Formula & Space group & Theory & Remark & Magnetization M [μB/atom] \\
\hline
ordered Cs₀.₂₅K₀.₇₅LuHfO₄ & P-1 & r2SCAN & - & 0.00 \\
CsHf₂N₃ & I4/mmm & r2SCAN & - & 0.00 \\
orthorhombic zinc tin nitride & Pna2₁ & r2SCAN+rVV10 & - & 0.00 \\
Li2MoN2 & P63/mmc & r2SCANh & - & 0.00 \\
NaBiTeS & P2₁/m & r2SCAN+rVV10 & - & 0.00 \\
InRe3N6 & P63/mcm & r2SCAN & - & 0.00 \\
Ag2Ni2AsO6 & C2/m & r2SCAN & the magnetic order is undecided & 0.27 \\
AgCd₂AlO₄ & I-42m & r2SCAN & - & 0.00 \\
Ag₃ReO₄Te & P2₁3 & r2SCAN & - & 0.00 \\
ZnAlNS & Pca2₁ & r2SCAN & - & 0.00 \\
MgFe₅O₉ & P2₁/c & r2SCAN+U & - & 0.00 \\
Ni₆IrCu & P4/nmm & r2SCAN & - & 0.64 \\
FeCoAs₄ & P2/m & r2SCAN & the magnetic order is undecided & 0.00 \\
Ag₂HgSiO₄ & Fmm2 & r2SCAN+rVV10 & - & 0.00 \\
ZrTa₂C₃ & C2/c & r2SCAN & - & 0.00 \\
Hf₄InPb₂N₂ & P6₃/mmc & r2SCAN & - & 0.00 \\
Zr4GeTa2O14 & C2/c & r2SCAN & - & 0.00 \\
BaZr₂Si₈N₁₄ & P3m1 & r2SCAN & - & 0.00 \\
Zr₂MnSb₃ & P-4m2 & r2SCAN & the magnetic order is undecided & 0.63 \\
Mg₁₃Mn₁₄O₄₂ & R-3 & r2SCAN+U & - & 0.58 \\
Zr₃O & P321 & r2SCAN & - & 0.00 \\
Ta3CoGe2C & Fd-3m & r2SCAN & the magnetic order is undecided & 0.13 \\
Ti₈Hg₆N₅ & P-3m1 & r2SCAN & - & 0.00 \\
A15 V3Pt & Pm-3n & r2SCAN & - & 0.00 \\
SnSeS & R3m & HSE06+D3 & - & 0.00 \\
Re₂MnOsIr₄ & Pmma & r2SCAN & - & 0.00 \\
triclinic nickel(II) metavanadate & - & r2SCAN & - & 0.00 \\
Li₇Ru₆O₁₈ & C2/m & r2SCAN & - & 0.00 \\
Ag₁₅CuGa₈B₈O₃₂ & C2 & r2SCANh & - & 0.00 \\
NiCu2Sn3 & R-3c & r2SCAN & - & 0.00 \\
KHf₁₂B₁₆Bi₇ & P3m1 & r2SCAN+rVV10 & the magnetic order is undecided & 0.03 \\
Ni₈Pd & I4/mmm & r2SCAN & - & 0.71 \\